| Formula | Case | Theory | Remark | Initial-state O 1s core-level binding energy shift relative to the O average in the defect-free film [eV] | O 1s binding energy shift without final-state effects, relative to the same atom in the absence of the defect [eV] |
|---|---|---|---|---|---|
| a-InGaZnO4 (cooling rate 3 K/ps) | O atom (bonded to 1 In, 1 Ga and 1 Zn; 2.85 Å from the defect) at an O vacancy holding one H (charge +1; as H on metal; the missing O was bonded to 1 In, 1 Ga and 1 Zn; nearest metals In at 1.7 Å, Ga at 2.1 Å, Zn at 2.2 Å, Zn at 2.8 Å and Ga at 3.0 Å) | DFT (r2SCAN) | not checked against measurements; a learned potential made the glass; without the cell's charged background, about 0.2 eV higher per unit of positive charge; with the core hole its sign may differ | 0.02 | -0.02 |